bare α-quartz SiO2(0001), closed by siloxane bridges, etch step (*O)4Si + HF(g) + HF(g) → (*O)3SiF + *OH + HF(g) (HF breaking the Si-O back bond, with a second HF as the proton's relay), cell area 1.44 nm² by r2SCAN+rVV10 (remark: not checked against measurements; includes a rearrangement after desorption) → desorption energy of the gas-phase product -0.15 eV
Si(100)(2×1) with two H atoms per dimer (one on each Si), etch step (*O)(*Si)(*SiH)SiF + HF(g) + H2O(g) → (*Si)(*SiH)SiF2···*OH + H2O(g) (HF adding across the Si-O back bond, with H2O as the proton's relay; O inserted in one of its back bonds), cell area 1.18 nm² by r2SCAN+rVV10 (remark: not checked against measurements; a better way to the gas may need less) → desorption energy of the gas-phase product 0.79 eV
hydroxylated (-111) facet of monoclinic HfO2 carrying 2.3 terminal OH per nm², 2.3 bridging OH per nm² and 2.3 H2O per nm², etch step *Hf + *OH + HF(g) → *Hf-F + H2O(g) (HF turning OH into H2O), 1.31 nm² supercell by RPBE//r2SCAN+rVV10 (remark: not checked against measurements; a better way to the gas may need less) → product desorption energy 0.38 eV
Al(111) with a terrace Br density of 3.6 per nm², etch step *AlBr + *Br → AlBr2(g) (the Al is an adatom, and takes Br from the terrace), 1.10 nm² supercell by r2SCAN+rVV10 (remark: not checked against measurements; the open-shell product is less sure) → product desorption energy 2.32 eV
Ru(0001) with a terrace F density of 4.0 per nm², etch step *RuO2 + *F → RuO2F(g) (the Ru is an adatom, and takes F from the terrace), 1.01 nm² supercell by RPBE//r2SCAN+rVV10 (remark: not checked against measurements; a structure isn't fully relaxed; the open-shell product is less sure) → product desorption energy 2.11 eV
Si(001) surface with a 2×1 surface unit cell and Cl termination, reaction P(SiH3)3(g) + Cl* → P(SiH3)2* + SiH3Cl(g) (exchange with a surface group; the two bonds swap partners) at a surface Ge atom next to Ge, 2.36 nm² supercell by ωB97M-V//r2SCAN+rVV10 with a CCSD(T) cluster correction (remark: not checked against measurements; includes a rearrangement after desorption) → desorption energy of the gaseous product -0.16 eV
β-Si3N4(0001) terminated with 6.0 NH2 and 6.0 NH groups per nm², reaction N-H* + ZrCp(NMe2)3 → N-Zr(C5H5)(NMe2)2* + HNMe2 (first ligand exchange), 1.50 nm² supercell by r2SCAN+rVV10 (remark: not checked against measurements; includes a rearrangement after desorption) → desorption energy of the gaseous product -0.31 eV
bare alpha-Al2O3(0001), etch step *Al + *OH + HF(g) → *Al-F + H2O(g) (HF turning OH into H2O; once the site has reacted with 1 HF), 1.37 nm² supercell by RPBE//r2SCAN+rVV10 (remark: not checked against measurements; a better way to the gas may need less; a surface atom is also pulled from its site) → product desorption energy 0.62 eV
hydroxyl-covered (0001) face of hexagonal La2O3 with an areal density of 10.0 OH nm⁻², reaction O-Hf(C5H5)(NMe2)2* + H2O → O-Hf(C5H5)(NMe2)(OH)* + HNMe2 (co-reactant's ligand exchange; following O-H* + HfCp(NMe2)3 → O-Hf(C5H5)(NMe2)2* + HNMe2; the grafted Hf is bonded to one O and one OH of the surface), 1.20 nm² supercell by rev-vdW-DF2//r2SCAN+rVV10 (remark: not checked against measurements; includes a rearrangement after desorption; other bonds change too) → desorption energy of the gaseous product -0.72 eV
H/Ge(001)-(2×1) with ε∥ = −3.0%, reaction H* + H* → H2(g) (recombinative desorption; both atoms leave one Ge atom) with both atoms from the first of two neighbouring top atoms that aren't dimerised (GeH-H and GeH-H), 2.41 nm² supercell by r2SCAN+rVV10 (remark: not checked against measurements; includes a rearrangement after desorption) → desorption energy of the gaseous product -0.20 eV
hydroxylated β-Ga2O3(010) with a terminal-OH coverage of 5.8 per nm² and a bridging-OH coverage of 5.8 per nm², reaction O-H* + Sn(tBu)(NMe2)3 → O-Sn(tBu)(NMe2)2* + HNMe2 (first ligand exchange), 1.37 nm² supercell by r2SCAN+rVV10 (remark: not checked against measurements; includes a rearrangement after desorption; other bonds change too) → desorption energy of the gaseous product 0.10 eV
Mo(110) with 0.9 Cl per nm² on its terrace, etch step *MoCl + *Cl → MoCl2(g) (the Mo is an adatom, and takes Cl from the terrace), 1.12 nm² cell by rev-vdW-DF2//r2SCAN+rVV10 (remark: not checked against measurements; the open-shell product is less sure) → energy cost of releasing the gaseous product from its lowest adsorbed form found 6.05 eV
Pt(111) with 3.7 O per nm² on its terrace, etch step *PtO + *O → PtO2(g) (the Pt is an adatom, and takes O from the terrace), 1.07 nm² cell by RPBE//r2SCAN+rVV10 (remark: not checked against measurements; a structure isn't fully relaxed; its electronic state is in doubt) → energy cost of releasing the gaseous product from its lowest adsorbed form found 1.14 eV
bare AlN(10-10), etch step *NH2 + *NH → *N + NH3(g) (NH3 forming from NH2 and a neighbouring NH; once the site has reacted with 3 HCl), 0.93 nm² cell by rev-vdW-DF2//r2SCAN+rVV10 (remark: not checked against measurements; a better way to the gas may need less) → product desorption energy 1.44 eV
bare IrO2(110) surface, etch step *Ir + *OH + HCl(g) → *Ir-Cl + H2O(g) (HCl turning OH into H2O; once the site has reacted with 1 HCl), 1.20 nm² supercell by rev-vdW-DF2//r2SCAN+rVV10 (remark: not checked against measurements; a better way to the gas may need less; its electronic state is in doubt) → product desorption energy 2.28 eV